r²SCAN gives a (001)-oriented surface of orthorhombic MnU2N3 (Immm) (N termination above U) an outer atoms move out from slab middle (N) of -0.01 Å.

r2SCAN with HSE06 band edges predicts that a vacant O site (VO) in trigonal CsSb(PO4)2 (P-3) (site 2d at 1/3 2/3 0.15) (remark: further charges may be stable) has an emission width at 300 K (electron capture at charge +1) of 0.79 eV.

Experiment gives undoped Ti0.95Zr0.05O2 (alloy, rutile, P42/mnm) an optical gap of 2.81 eV (ceramic, diffuse reflectance Tauc plot). HSE06 gives a random alloy of Ti0.95Zr0.05O2 (Pbca) a calculated band gap with spin-orbit coupling of 3.91 eV and a calculated gap bowing of 0.70 eV.

r²SCAN gives a (001)-oriented surface of monoclinic GdMoO4Cl (C2/m) (O termination above Mo) a tensile surface stress averaged over directions of 0.9 N/m.